DFT results

Compound; System; Theory; Remark; Isotropic ²⁹Si hyperfine coupling a [MHz]; Axial ²⁹Si hyperfine coupling b (A∥ = a + 2b) [MHz]
Si (silicon); germanium–vacancy defect pair (Ge_Si–V_Si), charge +1, spin 1/2, about Cs symmetry, nucleus: Si with 3 Si at 2.34 to 2.37 Å, 3.86 Å from the atom with the most spin, mean of 2 alike; PBEsol on HSE06 geometries; "sensitive to the k-mesh; rough, as it's sensitive to the k-mesh; the isotropic part lacks core polarization"; -15.5; -1.29